| Compound | Space group | System | Theory | Remark | Result |
|---|---|---|---|---|---|
| clean GaAs(110) | - | intact adsorbed AsH3, adsorbate coverage of 0.74 per nm² | r2SCAN on r2SCAN+rVV10 geometries | - | ΔE_vac (adsorbate-covered minus adsorbate-free surface) -0.49 eV |
| MeOH adsorbed on 4H-SiC(000-1), with one H on each top C atom | - | not dissociated, surface concentration 1.02E14 cm-2 | HSE06-D3//r2SCAN+rVV10 | not checked against measurements | adsorption energy, negative when adsorption is favourable -0.27 eV |
| hexagonal MoSe2 (2H, P63/mmc) with 6.25% Sb occupancy of the Se site (2.0×10²¹ Sb atoms/cm³) | - | non-SOC calculation, bulk layered phase, ordered array of charge-neutral dopants, undoped lattice constants from r2SCAN+rVV10 | HSE06 on r2SCAN+rVV10 geometries | this method missed its lab check | calculated energy gap change of the dopant-free host with an equal number of holes in a homogeneous neutralizing background -0.051 eV |
| amorphous oxide with a metal composition of In:Ga:Zn = 1:3:6 | - | O atom (neighbours Ga at 1.82 Å (which has 4 O), Zn at 1.91 Å (4 O), In at 2.17 Å (5 O); 2.77 Å from the defect) at interstitial H (charge -1; as H on metal; nearest metals In at 1.8 Å, Zn at 1.9 Å, Zn at 2.5 Å, Zn at 3.0 Å and Zn at 3.0 Å) | r²SCAN | not checked against measurements; a learned potential made the glass; usually not the lowest form at this charge; without the cell's charged background, about 0.2 eV higher per unit of positive charge; with the core hole its sign may differ | O 1s XPS binding energy shift (initial-state approximation) referenced to the mean of all O sites in the defect-free film -0.43 eV; initial-state oxygen 1s core-electron binding energy minus that of the same atom without the defect -0.38 eV |
| TiAl3 (titanium trialuminide) | #139 | phosphorus interstitial, minimum-energy P site, neighbors: 5 Al and 4 Ti, Al dislodged from host lattice sites, PH3 precursor giving off H2 | PBEsol on rescaled r2SCAN geometries | not checked against measurements | solution energy without ZPE correction 1.30 eV; zero-point-corrected dissolution energy (zero-point term from r²SCAN) 1.12 eV |
| Ga2O3 with an amorphous structure | - | Ga atom (bonded to 4 O; 3.00 Å from the defect) at an O vacancy holding one H (charge -1; as H on metal; the missing O was bonded to 3 Ga; nearest metals Ga at 1.7 Å, Ga at 1.9 Å, Ga at 2.1 Å, Ga at 3.1 Å and Ga at 3.3 Å) | LAK on r2SCAN geometries | such values missed their lab check; a learned potential made the glass; metals trap two of the electrons; includes a lasting rearrangement of the glass | ⁷¹Ga quadrupole coupling constant (C_Q) 20.6 MHz |
| α-cristobalite SiO2(101) surface with 4.9 single silanol groups per nm² | - | surface O atom (bonded to H and Si, and to Ga of the adsorbate; level with the adsorbate-free surface's top heavy atom) beside the adsorbed product of the step O-Ga(NMe2)2* + H → O-Ga(NMe2)* + HNMe2 (earlier: Ga(NMe2)3 monomer binds at O-H and loses NMe2 as HNMe2), adsorbate coverage of 0.61 per nm² | PBEsol ΔSCF on r2SCAN+rVV10 geometries | its lab check passed, but had no case like this; the product may have lower forms | O 1s core-level binding energy (CLBE, from the surface's pre-adsorption vacuum level, aligned to one measured peak) 539.24 eV; O 1s CLS relative to the substrate component 1.30 eV |
| a layer of atomic O on the Co/Si-terminated CoSi2(110) surface | - | 4.9 O atoms/nm² | r2SCAN+rVV10 on rescaled rev-vdW-DF2 geometries | the same calculation in rev-vdW-DF2 missed its lab check on pure metals | E_ads per O atom vs. gas-phase H2O − H2, negative when exothermic -1.26 eV |
| a 2-atom Rh cluster on bare monoclinic WO3(001) | - | lowest form found, unreacted with the surface | GGA-PBEsol | the same calculation in r2SCAN+rVV10 missed its lab check; an atom lies within the surface | energy per atom to break the cluster up completely into isolated adatoms on the surface 0.04 eV; single-atom removal energy, referenced to an isolated adatom on the surface 0.07 eV; E_form per atom (vs. bulk metal) 2.72 eV; cohesive energy per atom of the adsorbed cluster, including its bonding to the surface, vs. free atoms (positive = bound) 3.96 eV |
| ferroelectric orthorhombic hafnia | - | zirconium-on-hafnium substitution next to a native oxygen interstitial, charge -1, spin 1/2, about C1 symmetry, nucleus: Hf with 8 O at 2.06 to 2.48 Å, 2.1 Å from the atom with the most spin | HSE | this charge is never the stable one; the electron may be partly the host's own; the isotropic part lacks core polarization | smallest-magnitude principal value of the ¹⁷⁷Hf hyperfine tensor -23.4 MHz; ¹⁷⁷Hf principal hyperfine coupling constant (middle by magnitude) -25.6 MHz; hafnium-177 hyperfine interaction tensor eigenvalue farthest from zero -26.7 MHz |
| (110) surface of molybdenum with a 2×1 superstructure of oxygen in threefold hollows at half-monolayer coverage | - | surface O atom (bonded to 3 Mo, and to In of the adsorbate; 0.1 Å above the adsorbate-free surface's top heavy atom; one of 2 alike) beside the adsorbed product of the step InMe3 → InMe2* + Me*, adsorbate coverage of 0.89 per nm² | r2SCAN ΔSCF on r2SCAN+rVV10 geometries | its lab check passed, but had no case like this; the product may have lower forms | O 1s binding energy (referenced to the Fermi level, calibrated to one measured line) 530.54 eV |
| CH3NCHCCH2 on the (101) face of Al/Cu-terminated θ-CuAl2 | - | - | r2SCAN+rVV10//rev-vdW-DF2 | the same calculation in rev-vdW-DF2 missed its lab check | formation energy referenced to gas-phase CH4, NH3 and H2 4.30 eV |